Calculated properties

Hg2Mo2O7 (space group P-1) by r2SCAN with independent particles and HSE06's gap, at 589 nm => optical birefringence at λ = 589 nm (provided ħω is below the direct bandgap) 0.300, refractive index at 589 nm (for photon energies below the direct gap) 2.43
NaSrHfSbO6 (space group F-43m) by r2SCAN with independent particles and HSE06's gap, at 589 nm => optical birefringence at λ = 589 nm (provided ħω is below the direct bandgap) 0.000, refractive index at 589 nm (for photon energies below the direct gap) 1.90
Rb2AgScCl6 (space group Fm-3m) by r2SCAN+rVV10 with independent particles and HSE06's gap, at 589 nm => optical birefringence at λ = 589 nm (provided ħω is below the direct bandgap) 0.000, refractive index at 589 nm (for photon energies below the direct gap) 1.80
Mg2ZnBN3 (space group P63/mmc) by r2SCAN+rVV10 with independent particles and HSE06's gap, at 589 nm => optical birefringence at λ = 589 nm (provided ħω is below the direct bandgap) 0.147, refractive index at 589 nm (for photon energies below the direct gap) 2.26
alpha-Ca3Al2N4 by r2SCAN with independent particles and HSE06's gap, at 589 nm => optical birefringence at λ = 589 nm (provided ħω is below the direct bandgap) 0.053, refractive index at 589 nm (for photon energies below the direct gap) 2.29
InBr3 (space group C2/m) by r2SCAN+rVV10 with independent particles and HSE06's gap, at 589 nm => optical birefringence at λ = 589 nm (provided ħω is below the direct bandgap) 0.028, refractive index at 589 nm (for photon energies below the direct gap) 2.06
Rb2Hg3Sn2F12 (space group R-3) by r2SCAN+rVV10 with independent particles and HSE06's gap, at 589 nm => optical birefringence at λ = 589 nm (provided ħω is below the direct bandgap) 0.620, refractive index at 589 nm (for photon energies below the direct gap) 1.91
double perovskite Sr2ZnMoO6 (space group I4/m) by r2SCAN with independent particles and HSE06's gap, at 589 nm => optical birefringence at λ = 589 nm (provided ħω is below the direct bandgap) 0.009, refractive index at 589 nm (for photon energies below the direct gap) 2.31
corundum-type Ga2O3 by r2SCAN with independent particles and HSE06's gap, at 589 nm => optical birefringence at λ = 589 nm (provided ħω is below the direct bandgap) 0.028, refractive index at 589 nm (for photon energies below the direct gap) 1.94
SrGe2S5 (space group Fd-3m) by r2SCAN+rVV10 with independent particles and HSE06's gap, at 589 nm => optical birefringence at λ = 589 nm (provided ħω is below the direct bandgap) 0.000
CsMoAsO6 (space group P43) by r2SCAN with independent particles and HSE06's gap, at 589 nm => optical birefringence at λ = 589 nm (provided ħω is below the direct bandgap) 0.038, refractive index at 589 nm (for photon energies below the direct gap) 2.35
SbPO4 (space group P21/m) by r2SCAN+rVV10 with independent particles and HSE06's gap, at 589 nm => optical birefringence at λ = 589 nm (provided ħω is below the direct bandgap) 0.119, refractive index at 589 nm (for photon energies below the direct gap) 1.89
KSn2Br5 (space group I4/mcm) by r2SCAN+rVV10 with independent particles and HSE06's gap, at 589 nm => optical birefringence at λ = 589 nm (provided ħω is below the direct bandgap) 0.123, refractive index at 589 nm (for photon energies below the direct gap) 2.38
Na3Nb3O6(BO3)2 (space group P-62m) by r2SCAN with independent particles and HSE06's gap, at 589 nm => optical birefringence at λ = 589 nm (provided ħω is below the direct bandgap) 0.081, refractive index at 589 nm (for photon energies below the direct gap) 2.05
CaInBrCl2 (space group Cmcm) by r2SCAN+rVV10 with independent particles and HSE06's gap, at 589 nm => optical birefringence at λ = 589 nm (provided ħω is below the direct bandgap) 0.074, refractive index at 589 nm (for photon energies below the direct gap) 2.05
CsF3 (space group Pa-3) by r2SCAN with independent particles and HSE06's gap, at 589 nm => optical birefringence at λ = 589 nm (provided ħω is below the direct bandgap) 0.000, refractive index at 589 nm (for photon energies below the direct gap) 1.66
BaHgO2 (space group P6322) by r2SCAN with independent particles and HSE06's gap, at 589 nm => optical birefringence at λ = 589 nm (provided ħω is below the direct bandgap) 0.200, refractive index at 589 nm (for photon energies below the direct gap) 2.05
K2Au2SnS4 (space group P-1) by r2SCAN+rVV10 with independent particles and HSE06's gap, at 589 nm => optical birefringence at λ = 589 nm (provided ħω is below the direct bandgap) 0.152, refractive index at 589 nm (for photon energies below the direct gap) 2.38
claudetite II (As2O3) by r2SCAN with independent particles and HSE06's gap, at 589 nm => optical birefringence at λ = 589 nm (provided ħω is below the direct bandgap) 0.068, refractive index at 589 nm (for photon energies below the direct gap) 1.94
K4SeS (space group R-3m) by r2SCAN with independent particles and HSE06's gap, at 589 nm => optical birefringence at λ = 589 nm (provided ħω is below the direct bandgap) 0.001, refractive index at 589 nm (for photon energies below the direct gap) 1.86
berndtite (SnS2) (space group P-3m1) by r2SCAN+rVV10 with independent particles and HSE06's gap, at 589 nm => optical birefringence at λ = 589 nm (provided ħω is below the direct bandgap) 0.105, refractive index at 589 nm (for photon energies below the direct gap) 2.84
Sn3F8 (space group C2/m) by r2SCAN with independent particles and HSE06's gap, at 589 nm => optical birefringence at λ = 589 nm (provided ħω is below the direct bandgap) 0.048, refractive index at 589 nm (for photon energies below the direct gap) 1.70
NaY3SiS7 (space group P63) by r2SCAN with independent particles and HSE06's gap, at 589 nm => optical birefringence at λ = 589 nm (provided ħω is below the direct bandgap) 0.022, refractive index at 589 nm (for photon energies below the direct gap) 2.59
Ba3Nb6Si4O26 (space group P-62m) by r2SCAN with independent particles and HSE06's gap, at 589 nm => optical birefringence at λ = 589 nm (provided ħω is below the direct bandgap) 0.142, refractive index at 589 nm (for photon energies below the direct gap) 2.07